Calculated properties

Task: estimate the G₀W₀@r²SCAN, before the exciton result for TiSn3O8 (space group P2/c).
Answer: computed G0W0 band gap without excitonic effects 4.25 eV